First-principles data

Calculations on ZrCuSi (P4/nmm) with r2SCAN meta-GGA yield a bulk modulus of 154 GPa.
With GW (G0W0@r²SCAN), we obtain for hexagonal SrTa4O11 (P6322, #182) a computed band gap of 5.42 eV.